First-principles data

AcOAt (P4/nmm); r2SCAN shifted to the HSE06 gap + spin-orbit coupling; onset of direct absorption at 1 per μm: 3.27 eV; calculated onset above band gap: 0.09 eV; onset of direct absorption at 10 per μm: 3.99 eV; direct absorption at 589 nm: 0.00 per μm; efficiency of an ideal solar cell 0.5 μm thick by direct absorption: 2.4 %